DFT results

Technetium substituting for silicon in 4H-SiC (4H polytype, charge +1, spin 1, on the quasi-cubic site of Si, about C3v symmetry, nucleus: Tc with 4 C at 1.97 to 1.99 Å, part of the defect and with the most spin) was studied in HSE (remark: transition-metal guests' couplings missed their lab check; the orbital term is left out, and may be large), where its principal ⁹⁹Tc hyperfine value (smallest in size) equals -204 MHz, its principal ⁹⁹Tc hyperfine value (middle in size) equals -232 MHz, its principal ⁹⁹Tc hyperfine value (largest in size) equals -232 MHz and its core-polarization part of the isotropic ⁹⁹Tc hyperfine coupling equals -70.7 MHz.